{"compound": "gas-phase reaction Hf(CH3)2Cp2 + C6H5OH → Hf(OC6H5)(CH3)Cp2 + CH4", "system": "second reactant: a molecular model of a phenolic hydroxyl; surface modeled: an oxidised carbon mask, or a resist", "method": "PW6B95-D3(BJ)//ωB97X-D3(BJ)", "remark": "not checked against measurements", "activation enthalpy at 298 K relative to the separated reactants on the singlet surface [kJ mol⁻¹]": 15.6}